Calculations on Zn on Hf's site near the interface of amorphous HfO2 on amorphous InGa3Zn2O8 (0.1 Å into the amorphous InGa3Zn2O8 from interface 1, at a site bonded to 6 O) with HSE06 hybrid DFT (remark: one site in one model; the glass itself may hold the carrier; includes a wider rearrangement of the stack; involves a charge at which the stack's own anions bond to each other; not converged with the cell's size; this method missed its lab check) yield a transition level above valence band of amorphous InGa3Zn2O8 (+2/+1) of 0.29 eV, a transition level below conduction band of amorphous InGa3Zn2O8 (+2/+1) of 2.57 eV, a transition level above valence band of amorphous HfO2 (+2/+1) of -0.27 eV and a transition level below conduction band of amorphous HfO2 (+2/+1) of 5.82 eV.